Calculated properties

1. NiWSb₂ [P6₃/mmc]: LDA+SOC calculated band-gap energy 0.00 eV
2. Ga₄NP₂Sb [Pmm2]: PET-MAD-S 1.6 (machine-learned potential) Debye temperature (elastic) 351.5 K